{"compound": "Ir1 Ni9 Zn2", "space_group": "P4/mmm, no. 123", "method": "r2SCAN", "compression modulus [GPa]": 205}
{"compound": "As2 La1 Ni1", "space_group": "Cmcm, no. 63", "method": "r2SCAN", "mean Bader effective charge QB of La [e]": 1.60, "mean Bader effective charge QB of Ni [e]": -0.10, "mean Bader effective charge QB of As [e]": -0.75}
{"compound": "wadeite-type Tl2TiSi3O9", "method": "r2SCAN", "Vzz at the Si nucleus [×10²¹ V/m²]": 3.27, "ηQ(Si)": 0.80}
{"compound": "Ca1 Mn2 O6 Zr1", "space_group": "R3, no. 146", "method": "r2SCAN+U", "formation energy relative to the convex hull [meV/atom]": 74, "ρ_calc [g/cm3]": 4.82}